First-principles data

Within HSE06, Si migration by the interstitial mechanism in Y2O3 in Ia-3 (bixbyite, charge 0) is found to have a migration barrier for 3D diffusion of 1.56 eV.

Within HSE06, the H$_{i}$–Mg$_{Zr}$ complex in m-O$_{2}$Zr (remark: the host may rearrange around Mg_Zr–H_i(+1); shallow levels aren't counted) is found to have a max. stable charge state of 1 e.

Within r2SCAN+rVV10 with HSE06 band edges, the point defect K$_{Ba}$ in AgBaTe$_{3}$Y in Cmcm (at the chemical potential limit most favorable to the defect) is found to have a defect formation energy with E$_{F}$ halfway between the VBM and CBM of -0.34 eV.

B$_{2}$Ta$_{3}$ in P4/mbm was studied in r²SCAN, where its N(E$_{F}$) including spin-orbit coupling equals 0.25 per eV per atom and its spin-orbit-corrected cohesive energy E$_{coh}$ equals 7.73 eV atom⁻¹.

A (101) slab of O$_{10}$Sr$_{4}$V$_{3}$ in I4/mmm (outermost layer VO, subsurface O and Sr) was studied in r²SCAN, where its vacuum work function equals 2.39 eV.

Within r²SCAN, a (011) slab of CuNiY$_{2}$ in Amm2 (outermost layer Y, subsurface Ni and, on the other side, outermost layer Y, subsurface Cu) is found to have an average surface energy of 1.38 J m⁻² and an azimuthally averaged mean surface stress (tensile > 0) of 1.7 N/m.

The point defect Si$_{i}$ in coesite (O$_{2}$Si) was studied in r2SCAN with HSE06 band edges, where its number of unpaired electrons in the -2 charge state equals 0.00.

The (001) surface of RbNb4Br11 in Pmma (ending in half a plane of Rb over Br, from the bulk band edges) was studied in r2SCAN+rVV10, where its VBM depth below vacuum equals 4.37 eV.

A (001) slab of FeO$_{6}$Sr$_{2}$U in P2$_{1}$/c (outermost layer half a layer of Sr$_{2}$O$_{2}$, subsurface 2 O) was studied in r2SCAN+U, where its surface energy σ equals 1.11 J m⁻².

A (100) slab of CoGa$_{2}$Mn in P4/mmm (outermost layer 2 Ga, subsurface MnCo) was studied in r²SCAN, where its vacuum work function equals 3.87 eV.

Cu migration by the vacancy mechanism in Cu3PS4 in Pmn21 (charge: 1, path: the easiest) was studied in r2SCAN on a learned potential's paths, where its diffusion energy barrier equals 0.80 eV.

A (20$\bar{1}$) slab of Ba$_{2}$O$_{13}$Ti$_{6}$ in C2/m (outermost layer O, subsurface O and Ba) was studied in r2SCAN+U, where its surface energy σ equals 0.84 J m⁻².

Within HSE06, the S$_{N}$–Cd$_{Ga}$ complex in wurtzite GaN is found to have a binding energy E$_{b}$ (positive = bound) for (Cd$_{Ga}$-S$_{N}$)$^{•}$ formed from Cd$_{Ga}^{×}$ + S$_{N}^{•}$ of 0.15 eV and a binding energy E$_{b}$ (positive = bound) for (Cd$_{Ga}$-S$_{N}$)$^{×}$ formed from Cd$_{Ga}$′ + S$_{N}^{•}$ of 0.57 eV.

Within r²SCAN, a (100) slab of NbPd$_{3}$Zn$_{2}$ in P4/mmm (outermost layer NbZn$_{2}$, subsurface 3 Pd) is found to have a vacuum work function of 3.59 eV.

A (001) slab of AuLa in Cmcm (outermost layer AuLa, subsurface AuLa) was studied in r²SCAN, where its displacement of surface lanthanum atoms away from the middle of the slab equals -0.07 Å and its displacement of surface gold atoms away from the middle of the slab equals -0.14 Å.

Within r²SCAN, a (013) slab of La$_{3}$Mg$_{3}$Y$_{2}$ in Immm (outermost layer half a layer of Mg, subsurface Mg and Y) is found to have a displacement of surface magnesium atoms away from the middle of the slab of -0.01 Å.

The point defect Va$_{In}$ in Cu$_{2}$In$_{2}$STe$_{3}$ in C2 (at the chemical potential limit most favorable to the defect) was studied in r2SCAN+rVV10 with HSE06 band edges, where its defect formation energy with E$_{F}$ halfway between the VBM and CBM equals 1.55 eV.

Within r2SCAN+rVV10, a random solid solution of CdTe$_{0.625}$Se$_{0.375}$ in P6$_{3}$mc is found to have a V/N of 32.2 Å^3/atom.

A (102) slab of CaMg$_{4}$Si$_{3}$ in P4/mmm (outermost layer Mg, subsurface Si) was studied in r²SCAN, where its surface energy σ equals 0.77 J m⁻².

A (010) slab of BeO$_{4}$Zn$_{3}$ in Pmn2$_{1}$ (outermost layer Zn$_{2}$O$_{2}$, subsurface BeO) was studied in r²SCAN, where its height of occupied surface states above the valence-band maximum (VBM) equals 0.16 eV and its isotropic part of the surface stress tensor (positive for tension) equals -1.1 N/m.

The (111) surface of RhSn in P213 (ending in 3 Rh over 3 Sn) was studied in r²SCAN, where its vacuum work function equals 4.59 eV.

Within HSE06, a (02$\bar{2}$1) slab of Co$_{3}$F$_{6}$O$_{6}$Sb$_{4}$ in R3 (outermost layer half a layer of O$_{2}$F$_{2}$, subsurface 2 Sb, from the bulk band edges) is found to have a VBM depth below vacuum of 6.77 eV.

Within HSE06, Fe on Ga's site next to Si on Ga's site in β-Ga2O3 in C2/m is found to have a total magnetisation (charge state +2) of 4 μ_B, a total magnetisation (charge state +1) of 5 μ_B and a total magnetisation (charge state 0) of 4 μ_B.

The point defect Va$_{S}$ in Bi$_{2}$La$_{4}$S$_{9}$ in Pnma (Wyck. 4c, x/a = 0.5, y/b = 0.25, z/c = 0.61) was studied in r2SCAN+rVV10 with HSE06 band edges (remark: further charges may be stable), where its emission FWHM at 300 K for hole capture in charge state 0 equals 0.38 eV.

Within r2SCAN with HSE06 band edges, the point defect La$_{i}$ in La$_{6}$MoO$_{12}$ in R$\bar{3}$ (remark: further charges may be stable) is found to have a number of unpaired electrons in the +3 charge state of 0.00, a number of unpaired electrons in the +2 charge state of 1 and a number of unpaired electrons in the +1 charge state of 0.00.

Within r²SCAN, the (111) surface of Co2GaAl in P4/mmm (ending in Co2GaAl over Co2GaAl) is found to have an isotropic part of the surface stress tensor (positive for tension) of 2.8 N/m.

Within r2SCAN with HSE06 band edges, interstitial O in Y2SiO5 in P21/c (remark: further charges may be stable) is found to have a number of unpaired electrons in the +2 charge state of 0.00, a number of unpaired electrons in the +1 charge state of 1, a number of unpaired electrons in the 0 charge state of 0.00 and a number of unpaired electrons in the -2 charge state of 0.00.

The (0001) surface of Sr3V2O8 in R-3m (ending in Sr over 3 O) was studied in r²SCAN, where its surface energy σ equals 0.73 J m⁻².

A (110) slab of DyZn$_{12}$ in I4/mmm (outermost layer 2 Zn, subsurface 2 Zn and 2 Zn and, on the other side, outermost layer 2 Zn, subsurface 2 Zn and DyZn$_{2}$) was studied in r²SCAN, where its average surface energy equals 1.34 J m⁻² and its azimuthally averaged mean surface stress (tensile > 0) equals 1.9 N/m.

Interstitial H in diamond-cubic Ge in Fd-3m was studied in HSE06, where its metastable (+/0) level relative to the valence band maximum equals 0.67 eV, its metastable (+/0) level's depth below the conduction band minimum equals 0.08 eV, its metastable (0/-) level relative to the valence band maximum equals 0.23 eV and its metastable (0/-) level's depth below the conduction band minimum equals 0.52 eV.

The point defect H$_{i}$ in Mg$_{3}$N$_{4}$SrTi in I4$_{1}$/a was studied in HSE06, where its (+/-) level relative to the valence band maximum equals 2.36 eV and its (+/-) level's depth below the conduction band minimum equals 1.23 eV.

Within r2SCAN with HSE06 band edges, the point defect F$_{O}$ in CaO$_{6}$Sc$_{2}$Ti in R3 (at (0.08, 0.71, 0.28) on the 9b Wyckoff position) (remark: further charges may be stable) is found to have an emission FWHM at 300 K for hole capture in charge state 0 of 0.70 eV.